DFT results

HSE06 + Boltzmann transport with a constant relaxation time run on Rb (space group Im-3m), r2SCAN structure (remark: the same calculation in r2SCAN missed its lab check on Hall coefficients for a constant mean free path) finished: ordinary weak-field Hall coefficient at 295 K (negative if electron-like) = -5.90 ×10⁻¹⁰ m³/C
LAK + Boltzmann transport with a constant mean free path run on ZrTi2Ni9 (space group R-3m), r2SCAN structure (remark: the same calculation in r2SCAN missed its lab check; the mean Hall coefficient's sign depends on the scattering that is assumed; so anisotropic that a polycrystal's value can lie far from the mean) finished: ordinary weak-field Hall coefficient at 295 K (negative if electron-like) (field along a) = -19.1 ×10⁻¹⁰ m³/C, ordinary weak-field Hall coefficient at 295 K (negative if electron-like) (field along c) = 29.5 ×10⁻¹⁰ m³/C, ordinary weak-field Hall coefficient at 295 K (negative if electron-like) (averaged over directions) = -2.86 ×10⁻¹⁰ m³/C
r2SCAN + SOC + Boltzmann transport with a constant relaxation time run on SrPdAs (space group P6_3/mmc), r2SCAN-optimized geometry (remark: the same calculation in r2SCAN missed its lab check on Hall coefficients for a constant mean free path; so anisotropic that a polycrystal's value can lie far from the mean) finished: ordinary weak-field Hall coefficient at 295 K (negative if electron-like) (field along a) = 2.12 ×10⁻¹⁰ m³/C, ordinary weak-field Hall coefficient at 295 K (negative if electron-like) (field along c) = 4.60 ×10⁻¹⁰ m³/C, ordinary weak-field Hall coefficient at 295 K (negative if electron-like) (averaged over directions) = 2.94 ×10⁻¹⁰ m³/C
LAK + Boltzmann transport with a constant relaxation time run on BaCu2As2 (space group I4/mmm), r2SCAN-optimized geometry (remark: the same calculation in r2SCAN missed its lab check on Hall coefficients for a constant mean free path) finished: ordinary weak-field Hall coefficient at 295 K (negative if electron-like) (field along a) = 2.94 ×10⁻¹⁰ m³/C, ordinary weak-field Hall coefficient at 295 K (negative if electron-like) (field along c) = 1.00 ×10⁻¹⁰ m³/C, ordinary weak-field Hall coefficient at 295 K (negative if electron-like) (averaged over directions) = 2.30 ×10⁻¹⁰ m³/C
PBEsol + Boltzmann transport with a constant relaxation time run on Li2PtGa (space group F-43m), r2SCAN structure (remark: the same calculation in r2SCAN missed its lab check on Hall coefficients for a constant mean free path; the mean Hall coefficient's sign depends on the scattering that is assumed) finished: ordinary weak-field Hall coefficient at 295 K (negative if electron-like) = 0.618 ×10⁻¹⁰ m³/C
r2SCAN + SOC + Boltzmann transport with a constant relaxation time run on LiAu3Sn4 (space group P63mc), r2SCAN structure (remark: the same calculation in r2SCAN missed its lab check on Hall coefficients for a constant mean free path; so anisotropic that a polycrystal's value can lie far from the mean) finished: ordinary weak-field Hall coefficient at 295 K (negative if electron-like) (field along a) = 2.08 ×10⁻¹⁰ m³/C, ordinary weak-field Hall coefficient at 295 K (negative if electron-like) (field along c) = 4.79 ×10⁻¹⁰ m³/C, ordinary weak-field Hall coefficient at 295 K (negative if electron-like) (averaged over directions) = 2.98 ×10⁻¹⁰ m³/C
LAK + Boltzmann transport with a constant relaxation time run on antiperovskite Ni3CdN, r2SCAN-optimized geometry (remark: the same calculation in r2SCAN missed its lab check on Hall coefficients for a constant mean free path; the mean Hall coefficient's sign depends on the scattering that is assumed) finished: ordinary weak-field Hall coefficient at 295 K (negative if electron-like) = -0.820 ×10⁻¹⁰ m³/C
LAK + Boltzmann transport with a constant relaxation time run on Ba3Ga2Al3 (space group P63/mmc), r2SCAN structure (remark: the same calculation in r2SCAN missed its lab check on Hall coefficients for a constant mean free path; a component's sign depends on the scattering that is assumed) finished: ordinary weak-field Hall coefficient at 295 K (negative if electron-like) (field along a) = 5.39 ×10⁻¹⁰ m³/C, ordinary weak-field Hall coefficient at 295 K (negative if electron-like) (field along c) = -7.27 ×10⁻¹⁰ m³/C, ordinary weak-field Hall coefficient at 295 K (negative if electron-like) (averaged over directions) = 1.17 ×10⁻¹⁰ m³/C
HSE06 + Boltzmann transport with a constant relaxation time run on rutile NbO2, r2SCAN-optimized geometry (remark: the same calculation in r2SCAN missed its lab check on Hall coefficients for a constant mean free path; the lattice has imaginary phonons at 295 K in one or more functionals; so anisotropic that a polycrystal's value can lie far from the mean) finished: ordinary weak-field Hall coefficient at 295 K (negative if electron-like) (field along a) = -1.80 ×10⁻¹⁰ m³/C, ordinary weak-field Hall coefficient at 295 K (negative if electron-like) (field along c) = -11.1 ×10⁻¹⁰ m³/C, ordinary weak-field Hall coefficient at 295 K (negative if electron-like) (averaged over directions) = -4.89 ×10⁻¹⁰ m³/C
LAK + Boltzmann transport with a constant mean free path run on ordered Mg0.5Zn0.5Ag (space group Fm-3m), r2SCAN-optimized geometry (remark: the same calculation in r2SCAN missed its lab check) finished: ordinary weak-field Hall coefficient at 295 K (negative if electron-like) = 0.575 ×10⁻¹⁰ m³/C
PBEsol + Boltzmann transport with a constant mean free path run on ZrCu2P2 (space group P-3m1), r2SCAN-optimized geometry (remark: the same calculation in r2SCAN missed its lab check; the mean Hall coefficient's sign depends on the scattering that is assumed) finished: ordinary weak-field Hall coefficient at 295 K (negative if electron-like) (field along a) = -7.99 ×10⁻¹⁰ m³/C, ordinary weak-field Hall coefficient at 295 K (negative if electron-like) (field along c) = 15.9 ×10⁻¹⁰ m³/C, ordinary weak-field Hall coefficient at 295 K (negative if electron-like) (averaged over directions) = -0.013 ×10⁻¹⁰ m³/C
r2SCAN + Boltzmann transport with a constant mean free path run on KAu4In2 (space group I4/mcm), r2SCAN-optimized geometry (remark: this method missed its lab check; the bands' parts of the mean Hall coefficient nearly cancel, so unequal scattering could change even its sign; so anisotropic that a polycrystal's value can lie far from the mean) finished: ordinary weak-field Hall coefficient at 295 K (negative if electron-like) (field along a) = -1.85 ×10⁻¹⁰ m³/C, ordinary weak-field Hall coefficient at 295 K (negative if electron-like) (field along c) = 4.60 ×10⁻¹⁰ m³/C, ordinary weak-field Hall coefficient at 295 K (negative if electron-like) (averaged over directions) = 0.303 ×10⁻¹⁰ m³/C
r2SCAN + SOC + Boltzmann transport with a constant mean free path run on Hf3Al3C5 (space group P6_3/mmc), r2SCAN-optimized geometry (remark: the same calculation in r2SCAN missed its lab check; so anisotropic that a polycrystal's value can lie far from the mean; numerically unsure, as it hardly conducts in one direction) finished: ordinary weak-field Hall coefficient at 295 K (negative if electron-like) (field along a) = -4.47 ×10⁻¹⁰ m³/C, ordinary weak-field Hall coefficient at 295 K (negative if electron-like) (field along c) = -6.28 ×10⁻¹⁰ m³/C, ordinary weak-field Hall coefficient at 295 K (negative if electron-like) (averaged over directions) = -5.07 ×10⁻¹⁰ m³/C
r2SCAN + SOC + Boltzmann transport with a constant relaxation time run on CaPb3 (space group Pm-3m), r2SCAN structure (remark: the same calculation in r2SCAN missed its lab check on Hall coefficients for a constant mean free path; the lattice has imaginary phonons at 295 K in one or more functionals) finished: ordinary weak-field Hall coefficient at 295 K (negative if electron-like) = -0.853 ×10⁻¹⁰ m³/C
r2SCAN + Boltzmann transport with a constant mean free path run on Au3Cd5 (space group I4/mcm), r2SCAN-optimized geometry (remark: this method missed its lab check) finished: ordinary weak-field Hall coefficient at 295 K (negative if electron-like) (field along a) = -4.02 ×10⁻¹⁰ m³/C, ordinary weak-field Hall coefficient at 295 K (negative if electron-like) (field along c) = -8.73 ×10⁻¹⁰ m³/C, ordinary weak-field Hall coefficient at 295 K (negative if electron-like) (averaged over directions) = -5.59 ×10⁻¹⁰ m³/C
r2SCAN + SOC + Boltzmann transport with a constant relaxation time run on SrPd5 (space group P6/mmm), r2SCAN structure (remark: the same calculation in r2SCAN missed its lab check on Hall coefficients for a constant mean free path; the mean Hall coefficient's sign depends on the scattering that is assumed) finished: ordinary weak-field Hall coefficient at 295 K (negative if electron-like) (field along a) = -1.17 ×10⁻¹⁰ m³/C, ordinary weak-field Hall coefficient at 295 K (negative if electron-like) (field along c) = 0.692 ×10⁻¹⁰ m³/C, ordinary weak-field Hall coefficient at 295 K (negative if electron-like) (averaged over directions) = -0.548 ×10⁻¹⁰ m³/C
r2SCAN + SOC + Boltzmann transport with a constant relaxation time run on rock-salt HfN (space group Fm-3m), r2SCAN structure (remark: the same calculation in r2SCAN missed its lab check on Hall coefficients for a constant mean free path) finished: ordinary weak-field Hall coefficient at 295 K (negative if electron-like) = -1.20 ×10⁻¹⁰ m³/C
r2SCAN + SOC + Boltzmann transport with a constant mean free path run on BaCdGe (space group P6_3/mmc), r2SCAN-optimized geometry (remark: the same calculation in r2SCAN missed its lab check; its Fermi surface is small, so slight doping could change this greatly; the mean Hall coefficient's sign depends on the scattering that is assumed; so anisotropic that a polycrystal's value can lie far from the mean) finished: ordinary weak-field Hall coefficient at 295 K (negative if electron-like) (field along a) = -107 ×10⁻¹⁰ m³/C, ordinary weak-field Hall coefficient at 295 K (negative if electron-like) (field along c) = 48.1 ×10⁻¹⁰ m³/C, ordinary weak-field Hall coefficient at 295 K (negative if electron-like) (averaged over directions) = -55.4 ×10⁻¹⁰ m³/C
PBEsol + Boltzmann transport with a constant mean free path run on ZrAu3 (space group Pmmn), r2SCAN-optimized geometry with lattice parameters a < c < b (remark: the same calculation in r2SCAN missed its lab check; the mean Hall coefficient's sign depends on the scattering that is assumed; so anisotropic that a polycrystal's value can lie far from the mean) finished: ordinary weak-field Hall coefficient at 295 K (negative if electron-like) (field along a) = -0.728 ×10⁻¹⁰ m³/C, ordinary weak-field Hall coefficient at 295 K (negative if electron-like) (field along b) = 0.395 ×10⁻¹⁰ m³/C, ordinary weak-field Hall coefficient at 295 K (negative if electron-like) (field along c) = 0.589 ×10⁻¹⁰ m³/C, ordinary weak-field Hall coefficient at 295 K (negative if electron-like) (averaged over directions) = 0.085 ×10⁻¹⁰ m³/C
r2SCAN + Boltzmann transport with a constant mean free path run on Sc4BCl6 (space group Pbam), r2SCAN structure, axes c < a < b (remark: this method missed its lab check; so anisotropic that a polycrystal's value can lie far from the mean) finished: ordinary weak-field Hall coefficient at 295 K (negative if electron-like) (field along a) = -15.5 ×10⁻¹⁰ m³/C, ordinary weak-field Hall coefficient at 295 K (negative if electron-like) (field along b) = -15.7 ×10⁻¹⁰ m³/C, ordinary weak-field Hall coefficient at 295 K (negative if electron-like) (field along c) = -105 ×10⁻¹⁰ m³/C, ordinary weak-field Hall coefficient at 295 K (negative if electron-like) (averaged over directions) = -45.2 ×10⁻¹⁰ m³/C
r2SCAN + Boltzmann transport with a constant mean free path run on YNiAl2 (space group Cmcm), r2SCAN-optimized geometry with lattice parameters a < c < b (remark: this method missed its lab check; a component's sign depends on the scattering that is assumed; so anisotropic that a polycrystal's value can lie far from the mean) finished: ordinary weak-field Hall coefficient at 295 K (negative if electron-like) (field along a) = -0.756 ×10⁻¹⁰ m³/C, ordinary weak-field Hall coefficient at 295 K (negative if electron-like) (field along b) = 4.82 ×10⁻¹⁰ m³/C, ordinary weak-field Hall coefficient at 295 K (negative if electron-like) (field along c) = 3.02 ×10⁻¹⁰ m³/C, ordinary weak-field Hall coefficient at 295 K (negative if electron-like) (averaged over directions) = 2.36 ×10⁻¹⁰ m³/C
HSE06 + Boltzmann transport with a constant mean free path run on Lu2Ni2Al (space group Immm), crystal structure from r²SCAN, cell edges a, b, c in order of increasing length (remark: the same calculation in r2SCAN missed its lab check; so anisotropic that a polycrystal's value can lie far from the mean) finished: ordinary weak-field Hall coefficient at 295 K (negative if electron-like) (field along a) = -6.25 ×10⁻¹⁰ m³/C, ordinary weak-field Hall coefficient at 295 K (negative if electron-like) (field along b) = 2.15 ×10⁻¹⁰ m³/C, ordinary weak-field Hall coefficient at 295 K (negative if electron-like) (field along c) = 1.50 ×10⁻¹⁰ m³/C, ordinary weak-field Hall coefficient at 295 K (negative if electron-like) (averaged over directions) = -0.866 ×10⁻¹⁰ m³/C
LAK + Boltzmann transport with a constant relaxation time run on Sc9Ni5Ge8 (space group Immm), crystal structure from r²SCAN, cell edges a, b, c in order of increasing length (remark: the same calculation in r2SCAN missed its lab check on Hall coefficients for a constant mean free path; a component's sign depends on the scattering that is assumed; may not be converged; so anisotropic that a polycrystal's value can lie far from the mean) finished: ordinary weak-field Hall coefficient at 295 K (negative if electron-like) (field along a) = 7.40 ×10⁻¹⁰ m³/C, ordinary weak-field Hall coefficient at 295 K (negative if electron-like) (field along b) = -0.119 ×10⁻¹⁰ m³/C, ordinary weak-field Hall coefficient at 295 K (negative if electron-like) (field along c) = -0.338 ×10⁻¹⁰ m³/C, ordinary weak-field Hall coefficient at 295 K (negative if electron-like) (averaged over directions) = 2.31 ×10⁻¹⁰ m³/C
LAK + Boltzmann transport with a constant relaxation time run on Sr10Al4Si6O (space group Immm), crystal structure from r²SCAN, cell edges a, b, c in order of increasing length (remark: the same calculation in r2SCAN missed its lab check on Hall coefficients for a constant mean free path; the mean Hall coefficient's sign depends on the scattering that is assumed; so anisotropic that a polycrystal's value can lie far from the mean; numerically unsure, as it hardly conducts in one direction) finished: ordinary weak-field Hall coefficient at 295 K (negative if electron-like) (field along a) = -403 ×10⁻¹⁰ m³/C, ordinary weak-field Hall coefficient at 295 K (negative if electron-like) (field along b) = -34.2 ×10⁻¹⁰ m³/C, ordinary weak-field Hall coefficient at 295 K (negative if electron-like) (field along c) = 11.5 ×10⁻¹⁰ m³/C, ordinary weak-field Hall coefficient at 295 K (negative if electron-like) (averaged over directions) = -142 ×10⁻¹⁰ m³/C
r2SCAN + SOC + Boltzmann transport with a constant relaxation time run on Zr2Si (space group I4/mcm), r2SCAN-optimized geometry (remark: the same calculation in r2SCAN missed its lab check on Hall coefficients for a constant mean free path; a component's sign depends on the scattering that is assumed; so anisotropic that a polycrystal's value can lie far from the mean) finished: ordinary weak-field Hall coefficient at 295 K (negative if electron-like) (field along a) = 0.855 ×10⁻¹⁰ m³/C, ordinary weak-field Hall coefficient at 295 K (negative if electron-like) (field along c) = 16.7 ×10⁻¹⁰ m³/C, ordinary weak-field Hall coefficient at 295 K (negative if electron-like) (averaged over directions) = 6.14 ×10⁻¹⁰ m³/C
PBEsol + Boltzmann transport with a constant mean free path run on NaSi6 (space group Cmcm), crystal structure from r²SCAN, cell edges a, b, c in order of increasing length (remark: the same calculation in r2SCAN missed its lab check; so anisotropic that a polycrystal's value can lie far from the mean) finished: ordinary weak-field Hall coefficient at 295 K (negative if electron-like) (field along a) = -13.2 ×10⁻¹⁰ m³/C, ordinary weak-field Hall coefficient at 295 K (negative if electron-like) (field along b) = -5.23 ×10⁻¹⁰ m³/C, ordinary weak-field Hall coefficient at 295 K (negative if electron-like) (field along c) = 0.383 ×10⁻¹⁰ m³/C, ordinary weak-field Hall coefficient at 295 K (negative if electron-like) (averaged over directions) = -6.03 ×10⁻¹⁰ m³/C
r2SCAN + SOC + Boltzmann transport with a constant mean free path run on Y2Ni2In (space group P4/mbm), r2SCAN-optimized geometry (remark: the same calculation in r2SCAN missed its lab check; a component's sign depends on the scattering that is assumed) finished: ordinary weak-field Hall coefficient at 295 K (negative if electron-like) (field along a) = 0.619 ×10⁻¹⁰ m³/C, ordinary weak-field Hall coefficient at 295 K (negative if electron-like) (field along c) = -2.61 ×10⁻¹⁰ m³/C, ordinary weak-field Hall coefficient at 295 K (negative if electron-like) (averaged over directions) = -0.456 ×10⁻¹⁰ m³/C
HSE06 + Boltzmann transport with a constant mean free path run on ScAg2In (space group Fm-3m), r2SCAN structure (remark: the same calculation in r2SCAN missed its lab check; the mean Hall coefficient's sign depends on the scattering that is assumed) finished: ordinary weak-field Hall coefficient at 295 K (negative if electron-like) = 0.986 ×10⁻¹⁰ m³/C
r2SCAN + Boltzmann transport with a constant relaxation time run on Zr5Sn3S (space group P6_3/mcm), r2SCAN-optimized geometry (remark: this method missed its lab check on Hall coefficients for a constant mean free path; a component's sign depends on the scattering that is assumed; so anisotropic that a polycrystal's value can lie far from the mean) finished: ordinary weak-field Hall coefficient at 295 K (negative if electron-like) (field along a) = 5.84 ×10⁻¹⁰ m³/C, ordinary weak-field Hall coefficient at 295 K (negative if electron-like) (field along c) = 1.10 ×10⁻¹⁰ m³/C, ordinary weak-field Hall coefficient at 295 K (negative if electron-like) (averaged over directions) = 4.26 ×10⁻¹⁰ m³/C
r2SCAN + SOC + Boltzmann transport with a constant mean free path run on YRuGa3 (space group Pm-3m), r2SCAN-optimized geometry (remark: the same calculation in r2SCAN missed its lab check; the mean Hall coefficient's sign depends on the scattering that is assumed) finished: ordinary weak-field Hall coefficient at 295 K (negative if electron-like) = 2.29 ×10⁻¹⁰ m³/C
PBEsol + Boltzmann transport with a constant relaxation time run on LaIr4B4 (space group P4_2/n), r2SCAN-optimized geometry (remark: the same calculation in r2SCAN missed its lab check on Hall coefficients for a constant mean free path; so anisotropic that a polycrystal's value can lie far from the mean) finished: ordinary weak-field Hall coefficient at 295 K (negative if electron-like) (field along a) = 2.92 ×10⁻¹⁰ m³/C, ordinary weak-field Hall coefficient at 295 K (negative if electron-like) (field along c) = -27.2 ×10⁻¹⁰ m³/C, ordinary weak-field Hall coefficient at 295 K (negative if electron-like) (averaged over directions) = -7.10 ×10⁻¹⁰ m³/C
PBEsol + Boltzmann transport with a constant mean free path run on RuAl2 (space group I4/mmm), r2SCAN-optimized geometry (remark: the same calculation in r2SCAN missed its lab check; its Fermi surface is small, so slight doping could change this greatly; it has a gap, or nearly one, in some functional, so may be no metal) finished: ordinary weak-field Hall coefficient at 295 K (negative if electron-like) (field along a) = 52.0 ×10⁻¹⁰ m³/C, ordinary weak-field Hall coefficient at 295 K (negative if electron-like) (field along c) = -11.9 ×10⁻¹⁰ m³/C, ordinary weak-field Hall coefficient at 295 K (negative if electron-like) (averaged over directions) = 30.7 ×10⁻¹⁰ m³/C